DFT results

r²SCAN gives NbRu3V2 in Pmma an average net Bader charge per Nb atom of 1.24 e, an average net Bader charge per V atom of 1.05 e and an average net Bader charge per Ru atom of -1.11 e.
r²SCAN predicts that Ca3ZnGa in Cmcm has an average net Bader charge per Ca atom of 1.21 e, an average net Bader charge per Zn atom of -1.64 e and an average net Bader charge per Ga atom of -2.00 e.
r2SCAN+U gives InTi2F8 in Immm an average net Bader charge per In atom of 1.01 e, an average net Bader charge per Ti atom of 2.36 e and an average net Bader charge per F atom of -0.72 e.
r2SCAN+rVV10 predicts that Bi2Rb3S6Sc in C2/m has an average net Bader charge per Rb atom of 0.80 e, an average net Bader charge per Bi atom of 1.38 e, an average net Bader charge per Sc atom of 1.90 e and an average net Bader charge per S atom of -1.18 e.
r2SCAN+rVV10 predicts that Bi3SeS3 in P21/m has an average net Bader charge per Bi atom of 1.16 e, an average net Bader charge per Se atom of -0.81 e and an average net Bader charge per S atom of -0.89 e.
r²SCAN gives Ca2GaGe in Amm2 an average net Bader charge per Ca atom of 1.36 e, an average net Bader charge per Ga atom of -1.11 e and an average net Bader charge per Ge atom of -1.60 e.
r2SCAN+rVV10 gives K6OTe2 in P-3m1 an average net Bader charge per K atom of 0.76 e, an average net Bader charge per O atom of -1.51 e and an average net Bader charge per Te atom of -1.52 e.
r2SCAN+rVV10 gives C3H4N4O2 in P21/c an average net Bader charge per C atom of 0.94 e, an average net Bader charge per H atom of 0.37 e, an average net Bader charge per O atom of -1.24 e and an average net Bader charge per N atom of -0.46 e.
r²SCAN predicts that O9Os2Sr3 in R-3m has an average net Bader charge per Sr atom of 1.66 e, an average net Bader charge per Os atom of 2.51 e and an average net Bader charge per O atom of -1.11 e.
r²SCAN predicts that BaIr4Si4 in I4/m has an average net Bader charge per Ba atom of 1.35 e, an average net Bader charge per Ir atom of -1.94 e and an average net Bader charge per Si atom of 1.60 e.
r²SCAN gives PdSnTi2 in I4/mmm an average net Bader charge per Ti atom of 1.08 e, an average net Bader charge per Pd atom of -1.46 e and an average net Bader charge per Sn atom of -0.70 e.
r²SCAN predicts that Ir5RuV4 in P4/mmm has an average net Bader charge per V atom of 1.16 e, an average net Bader charge per Ru atom of 0.27 e and an average net Bader charge per Ir atom of -0.98 e.
r²SCAN predicts that CoFeGa2Rh4 in P4/mmm has an average net Bader charge per Fe atom of 0.76 e, an average net Bader charge per Co atom of 0.43 e, an average net Bader charge per Rh atom of -0.60 e and an average net Bader charge per Ga atom of 0.60 e.
r²SCAN predicts that Mo4Nb2V5 in P-1 has an average net Bader charge per Nb atom of 0.09 e, an average net Bader charge per V atom of 0.35 e and an average net Bader charge per Mo atom of -0.49 e.
r²SCAN gives Na3GaF6 in P21/c an average net Bader charge per Na atom of 0.91 e, an average net Bader charge per Ga atom of 2.19 e and an average net Bader charge per F atom of -0.82 e.
r²SCAN predicts that MnPt2Zn in I4/mmm has an average net Bader charge per Mn atom of 1.03 e, an average net Bader charge per Pt atom of -0.81 e and an average net Bader charge per Zn atom of 0.59 e.
r²SCAN gives InNb12Pd3 in Pmmm an average net Bader charge per Nb atom of 0.46 e, an average net Bader charge per Pd atom of -1.56 e and an average net Bader charge per In atom of -0.84 e.
r²SCAN predicts that Ag2Sc7Te2 in Imm2 has an average net Bader charge per Sc atom of 1.30 e, an average net Bader charge per Ag atom of -2.77 e and an average net Bader charge per Te atom of -1.77 e.
r²SCAN predicts that GePRh2 in P21/c has an average net Bader charge per Rh atom of -0.21 e, an average net Bader charge per Ge atom of 0.44 e and an average net Bader charge per P atom of -0.02 e.
r²SCAN gives GaP2Pd7Te2 in I4/mmm an average net Bader charge per Pd atom of -0.15 e, an average net Bader charge per Ga atom of 0.64 e, an average net Bader charge per P atom of 0.08 e and an average net Bader charge per Te atom of 0.12 e.
r2SCAN+rVV10 gives germanium(II) sulfide in P3m1 an average net Bader charge per Ge atom of 0.81 e and an average net Bader charge per S atom of -0.81 e.
r2SCAN+rVV10 predicts that H14SiC4N2F6 in P-1 has an average net Bader charge per N atom of -1.12 e, an average net Bader charge per H atom of 0.24 e, an average net Bader charge per Si atom of 3.41 e, an average net Bader charge per C atom of 0.16 e and an average net Bader charge per F atom of -0.87 e.
r²SCAN gives Nb14PdPt in Cmmm an average net Bader charge per Nb atom of 0.21 e, an average net Bader charge per Pd atom of -1.24 e and an average net Bader charge per Pt atom of -1.77 e.
r²SCAN predicts that GaTi4Zn3 in Pmmm has an average net Bader charge per Ti atom of 1.01 e, an average net Bader charge per Zn atom of -0.97 e and an average net Bader charge per Ga atom of -1.15 e.